Computed values

Crystal  Case  Method  Remark  Standard Gibbs energy change at 25 °C [kJ/mol]
aqueous conversion of [Cu(C5H8NO2)(H2O)] (distorted T-shaped, singlet, ligand bound by 1 amine N and 1 carboxyl O) to [Cu(C5H8NO2)(H2O)2] (seesaw, singlet, ligand bound by 1 amine N and 1 carboxyl O)  balanced by liquid water; ligand, in any protonation state: L-prolinate  LC-ωPBE-D3(BJ)/SMD//B3LYP-D4 with no outer waters  not checked against measurements  17.8